orthorhombic Mg5In intermetallic [#38]
functional: AM05
DOS within ~0.4 eV of E_F: 0.402 states/eV per atom